ε-bismuth trioxide, (100)-plane biaxial strain: -1.5% by r²SCAN+D3(BJ) => relative permittivity εr (electronic contribution, averaged over directions) 5.161, directionally averaged long-wavelength refractive index 2.272; vs experimental value: unstrained Bi2O3 (P21/c): refractive index 2.45 (at 589 nm)
monoclinic Pd₅Al (C2/m, No. 12), keeping the Pd₅Sn lattice by optB86b-vdW => DOS near EF (about ±0.2 eV) 0.894 states/eV per atom
rhombohedral Ag₂SnGeCl₆ (R3, No. 146) by SevenNet-0 (machine-learned potential) => elastic stiffness coefficient c11 14.47 GPa, elastic stiffness coefficient c12 13.82 GPa, elastic stiffness coefficient c13 6.42 GPa, elastic stiffness coefficient c33 12.33 GPa, elastic stiffness coefficient c44 0.86 GPa
BaHSI (P63mc) by HSE06 => bulk elastic modulus 18 GPa
rhombohedral YAlO₃ (yttrium monoaluminate) (R3̄c, No. 167), (0001)-plane biaxial strain: +2.4% by B3PW91 => calculated VBM–CBM gap 6.74 eV
monoclinic TiY₃N₄ (Pm, No. 6) by PBEsol => θD from elastic constants 411.6 K
orthorhombic Zr₂TeSe (Imma, No. 74) by LDA (remark: doubtful: it includes the strain energy of another functional's geometry) => heat of formation -1.07 eV atom⁻¹
3R-TaS2 (R3m), +2% biaxial strain in the (0001) plane by rev-vdW-DF2 => calculated VBM–CBM gap 0.00 eV
rhombohedral V₂MoP₃ (R32, No. 155) by rMS-RPBEl => DOS near EF (about ±0.4 eV) 0.491 states/eV per atom, energy relative to the composition-weighted average of MoP and VP in their P6̄m2 forms -12.21 meV atom⁻¹
PdAu2Zn2 (R-3m), -1.5% biaxial strain in the (0001) plane, other dimensions held by MACE-MPA-0 (machine-learned potential) => elastic strain energy 6.967 meV atom⁻¹, average of the two in-plane principal stresses (tension taken as positive) -4.860 GPa
NbV2Au9 (P-3m1) by PBEsol => mean atomic volume 16.9 Å³ per atom
tetragonal Ti₂Ru₃PtAl₂ (I4̄m2, No. 119) by r²SCAN+SOC => DOS near EF (about ±0.2 eV) 0.062 states/eV per atom
cubic Sr₃AsBr₃ (Pm3̄m, No. 221) by HSE06 => calculated VBM–CBM gap 2.28 eV
orthorhombic W₅Ru₃ (Cmmm, No. 65) by PBEsol => bulk elastic modulus 320 GPa
hexagonal TiPtGe (P6̄m2, No. 187) by HSE06 => DOS near EF (about ±0.2 eV) 0.241 states/eV per atom, modulus of rigidity (Hill average) 72.46 GPa, VRH-averaged elastic modulus E 192.8 GPa, elastic stiffness coefficient c11 325.6 GPa, elastic stiffness coefficient c12 205.6 GPa, elastic stiffness coefficient c13 103.9 GPa
monoclinic CaZrTi₂O₇ (C2, No. 5) by PBEsol (remark: doubtful) => electron band mass 2.53 mₑ